Calculated properties

HSE06 on r2SCAN geometries gives an extra Ir atom in amorphous SiO2 of low density (charge +1, Fermi level at mid-gap, mean over cells' lowest sites) (remark: not checked against measurements; the glass is a bond-switching model) a formation energy with μ_Ir set to the energy of an isolated Ir atom of -1.14 eV.

r²SCAN predicts that the V_Ti–O complex in TiC (Fm-3m, No. 225) (O in V_Ti (5 Ti, 2 C nearby), displaced host C, solution energy with vacancy formation, O from H2O, H2 released, μ_Ti = elemental Ti) (remark: not checked against measurements) has a heat of solution without zero-point correction of 3.86 eV and a dissolution energy including zero-point vibrational energy of 3.64 eV.

optB86b-vdW on r2SCAN geometries gives Fe substituting for Ta in TaN (P-62m, No. 189) (lowest of the nonequivalent sites, elemental-reference or zero-vacancy-energy bounds for the rich limits, equilibrium with other compounds disregarded) (remark: not checked against measurements; may not be converged with the cell's size) a defect formation energy of dissolved Fe, Ta-rich chemical potentials, bulk Fe reference of 2.49 eV and a defect formation energy of dissolved Fe, N-rich chemical potentials, bulk Fe reference of -0.19 eV.

RPBE on rescaled r2SCAN geometries predicts that the V_Mo–B complex in Mo3Al (Pm-3n, No. 223) (B coordinated by 11 Mo + 1 Al, with an Al_Mo antisite, including the vacancy formation energy, μ_B from α-rhombohedral B, μ_Mo of elemental Mo) (remark: not checked against measurements) has a heat of solution without zero-point correction of 2.49 eV.